Crystal  System  Theory  Remark  Result
amorphous HfO2 surface bearing 6.7 OH groups per nm²  reaction [C5H7O2]* + Hf(MeCp)2Me2 → Me* + [C5H7O2]Hf(MeCp)2Me* (Hf(MeCp)2Me2 = dimethylbis(methylcyclopentadienyl)hafnium) at a full inhibitor layer of acetylacetone (enol) (bound by Hacac + OH* → C5H7O2* + H2O; 3.3 per nm²), 1.19 nm² supercell, gas pressure 10 Pa  transition-state theory on optB88-vdW//r2SCAN+rVV10  not checked against measurements; from a constrained structure, not a true saddle; one patch of a glass that a learned potential made; with estimated vibrations  Arrhenius parameter Ea for the rate constant from the adsorbed state at 250 °C 2.89 eV; base-10 logarithm of the unimolecular rate constant from the adsorbed state in s⁻¹ at 250 °C -16.5; log10 of the reaction probability per impingement at T = 250 °C -26.7
pristine W(110)  (cyclopentadienyl)tris(dimethylamido)hafnium adsorbed on a full inhibitor layer of octylphosphonic acid (bound by OctPO3H2 → PC8H18O3* + ½ H2; 5.4 per nm²), surface cell area 1.48 nm²  rev-vdW-DF2//r2SCAN+rVV10  not checked against measurements  molecular ΔE_ads (negative for binding) -0.59 eV
pristine Ru(0001)  reaction HfCl4 → HfCl3* + Cl* at a full inhibitor layer of butylsilane (bound by SiH3(nBu) → SiC4H10* + H2; 6.3 per nm²), less one molecule per cell,, surface cell area 1.57 nm²  rev-vdW-DF2//r2SCAN+rVV10  not checked against measurements; the inhibitors move aside, over an unknown barrier; the reference layer relaxed to a lower form; the top may be a constrained point on the way into the layer  apparent barrier (transition state vs. separated reactants) 2.27 eV; ΔETS, inhibited minus uninhibited surface, each at its best site 4.59 eV
bare TiN(100) surface  reaction [C6H5N]H* + Ru(EtCp)(NC4H4) → [C6H5N]Ru(NC4H4)* + EtCpH (Ru(EtCp)(NC4H4) = (ethylcyclopentadienyl)(pyrrolyl)ruthenium) at a full inhibitor layer of aniline (bound by aniline → C6H6N* + ½ H2; 4.5 per nm²), less one molecule per cell,, 1.78 nm² supercell, gas pressure 10 Pa  transition-state theory on optB88-vdW//r2SCAN+rVV10  not checked against measurements; from a constrained structure, not a true saddle; with estimated vibrations  base-10 logarithm of the unimolecular rate constant from the adsorbed state in s⁻¹ at 250 °C -15.4
α-cristobalite SiO2(101) with 4.9 Q³ silanols per nm²  reaction O-[C3H9Si]* + MoCl5 → O-MoCl4* + [C3H9Si]Cl at a full inhibitor layer of (dimethylamino)trimethylsilane (bound by SiMe3(NMe2) + H* → SiC3H9* + C2H7N; 2.5 per nm²), 1.63 nm² supercell, gas pressure 10 Pa  transition-state theory on r2SCAN+rVV10  not checked against measurements; a higher saddle may lie on the way; with estimated vibrations  log10 of the forward prefactor in s⁻¹ at 400 °C, with the adsorbed state as the initial state 10.7; base-10 logarithm of the unimolecular rate constant from the adsorbed state in s⁻¹ at 400 °C -11.7